With PBE+U, we obtain for LiNaO7V3 in Fmmm an a-axis length of 5.807 angstrom, a b of 11.50 angstrom and a unit-cell parameter c of 15.98 angstrom. With r²SCAN, we obtain for Ru3Ir2Ni2 in R-3m (+1% biaxial strain in the (10-10) plane) an a-axis length of 2.656 angstrom, a unit-cell parameter c of 45.01 angstrom, a D_calc of 14.46 g cm⁻³, a ⟨dNN⟩ of 2.609 angstrom, a shortest bond length from Ni to its first coordination sphere of 2.598 angstrom and a first-shell Ni bond distance (max.) of 2.689 angstrom. Calculations on COS in R3m (at 2 GPa) with HSE06+D3 yield an a-axis length of 5.821 angstrom, a unit-cell parameter c of 5.661 angstrom, a D_calc of 1.801 g cm⁻³, a ⟨dNN⟩ of 1.289 angstrom, a shortest bond length from O to its first coordination sphere of 1.161 angstrom and a first-shell O bond distance (max.) of 1.161 angstrom. Experimentally, COS (F0_2, R3m) at ambient pressure has a = 6.21, c = 5.87 Å (below 135 K). Calculations on In2N4ScY in R3m (+1% biaxial strain in the (0001) plane) with r²SCAN yield an a-axis length of 3.363 angstrom, a unit-cell parameter c of 63.93 angstrom, a D_calc of 6.676 g cm⁻³, a ⟨dNN⟩ of 2.336 angstrom, a shortest bond length from Sc to its first coordination sphere of 2.285 angstrom and a first-shell Sc bond distance (max.) of 2.338 angstrom.